DFT results

| formula | symmetry | theory | resistivity at 300 K of a square wire 8 nm wide in r2SCAN [μΩ cm] |
|---|---|---|---|
| rock-salt LaTe | Fm-3m | DFT-r2SCAN | 42.5 |
| Sr2RhH6 | Fm-3m | DFT-r2SCAN | 44.9 |
| tetragonal Pd5InSe | P4/mmm | DFT-r2SCAN | 43.1 |
| rhombohedral Li2Si | R-3m | DFT-r2SCAN | 30.5 |
| tetragonal Pt4Zn3Al | I4/mmm | DFT-r2SCAN | 10.9 |
| C15 MgZn2 | Fd-3m | DFT-r2SCAN | 27.3 |
| hexagonal ScRuSi | P-62m | DFT-r2SCAN | 42.7 |
| cubic Y2RhAl | Fm-3m | DFT-r2SCAN | 39.6 |
| cubic TaBe2 | Fd-3m | DFT-r2SCAN | 44.0 |
| cubic Lu3TlN | Pm-3m | DFT-r2SCAN | 49.1 |
| rhombohedral Y2B3H | R-3m | DFT-r2SCAN | 36.3 |
| ZrZnInAl | Pmmm | DFT-r2SCAN | 26.9 |
| rhombohedral Li2YCu2Si2 | R-3m | DFT-r2SCAN | 20.8 |
| tetragonal CaNi2Si2 | I4/mmm | DFT-r2SCAN | 22.0 |
| orthorhombic CaNiAl4 | Cmcm | DFT-r2SCAN | 17.8 |
| tetragonal CuBeSi | P4/nmm | DFT-r2SCAN | 15.8 |